First-principles data

LAK predicts that In4P2AsSb (space group R3m) (-0.8% biaxial strain in the (0001) plane) has an E_strain of 1.581 meV atom⁻¹ and an average of the two in-plane principal stresses (tension taken as positive) of -0.941 GPa.

rigid-ion Morse (force field) predicts that Mg₂TiGeO₆ (space group R3) (-1% equibiaxial strain in (0001)) has an E_strain of 2.828 meV atom⁻¹ and an average of the two in-plane principal stresses (tension taken as positive) of -4.484 GPa.

GGA-PBEsol gives indium gallium aluminum selenide (InGaAl₂Se₆) (space group R3) (+2.4% equibiaxial strain in (0001)) an E_strain of 10.91 meV atom⁻¹ and an average of the two in-plane principal stresses (tension taken as positive) of 3.264 GPa.

PET-OMAD-S (machine-learned potential) gives rock-salt LiCl (space group Fm-3m) (+2% biaxial strain in the (110) plane, other dimensions held) an E_strain of 3.144 meV atom⁻¹ and an average of the two in-plane principal stresses (tension taken as positive) of 1.494 GPa.

GGA-PBE predicts that SiO₂ (space group C222₁) (-2% equibiaxial strain in (001)) has an E_strain of 2.550 meV atom⁻¹ and an average of the two in-plane principal stresses (tension taken as positive) of -1.385 GPa.

rSCAN predicts that w-AlN (+2.4% equibiaxial strain in (112̄0)) has an E_strain of 15.87 meV atom⁻¹ and an average of the two in-plane principal stresses (tension taken as positive) of 10.30 GPa.

GFN1-xTB (tight binding) predicts that anatase TiO2 (space group I41/amd) (+3% biaxial strain in the (100) plane) has an E_strain of 5.964 meV atom⁻¹ and an average of the two in-plane principal stresses (tension taken as positive) of 3.061 GPa.

GGA-PBE predicts that Cu3Au-type Pd₃Sn (ε_[111] = +1%, uniaxial) has an E_strain of 0.896 meV atom⁻¹ and a uniaxial stress (+ tensile, − compressive) of 1.732 GPa.